DFT-r2SCAN predicts that H4Mg2Rh (No. 71) has a volume of 10.7 Å³ per atom. DFT-r2SCAN gives Ge7Mo9 (No. 121) (nonmagnetic calculation) a volume of 15.0 Å³ per atom. DFT-r2SCAN predicts that Cr2Mo3N6 (No. 8) has a volume of 10.0 Å³ per atom. DFT-r2SCAN gives HfMgMn2 (No. 1) a volume of 17.7 Å³ per atom. DFT-r2SCAN gives O5PtScTm (No. 8) a volume of 11.9 Å³ per atom. DFT-r2SCAN predicts that W3Be4B4 (Immm) has a volume of 8.8 Å³ per atom. r2SCAN+U predicts that Ge2O (No. 71) has a volume of 20.7 Å³ per atom. r2SCAN+U gives Al2Nb6O11 (C2/m) (no spin) a volume of 11.9 Å³ per atom.